Computed values

Formula, Symmetry, System, Functional, Remark, Result
tetragonal NaMgSb, "P4/nmm, #129", +2% axial strain in the [110] direction, DFT (PBEsol), -, harmonic average of the effective mass of holes over crystal directions 0.390 m0; E_strained − E_unstrained 0.938 meV per atom; stress along the uniaxial loading direction (positive for tension) 0.632 GPa
monoclinic Ta2CrFeRu2, "C2/m, #12", -, MS-B86bl, doubtful, electronic DOS in a window of about ±0.2 eV centered on the Fermi energy 0.936 states/eV per atom; spin polarization P close to the Fermi level -10.03 %; maximum site-projected spin moment 2.089 μB
TiNi5Cu2, I4/mmm, +1.6% biaxial strain in the (001) plane, DFT (PBEsol), -, E_strained − E_unstrained 2.462 meV per atom; mean biaxial stress (tension positive) 2.429 GPa
tetragonal MgHfZrAg, "P4mm, #99", -, PET-MAD-S 1.6 (machine-learned potential), -, formation energy per atom -0.08 eV per atom
tetragonal BiGaO2S, "P4mm, #99", -, DFT-LDA, -, formation energy per atom -1.49 eV per atom
monoclinic Bi2InS4I, "C2/m, #12", -, PET-MAD-S 1.6 (machine-learned potential), -, formation energy per atom -0.61 eV per atom
rhombohedral Mn2NiMoO6, "R3, #146", pressure: 4 GPa, HSE06 hybrid DFT, doubtful, maximum site-projected spin moment 4.397 μB
monoclinic ordered Al0.75Ga0.25O, "C2, #5", -1% biaxial strain parallel to (001), HSE12, -, lowest photon energy hν with α ≥ 10 μm⁻¹ 3.891 eV; reflectance R at λ = 589 nm 11.11 %; n(589 nm) 2.000; k at 589 nm 0.000; n(193 nm) 1.985; k at 193 nm 0.801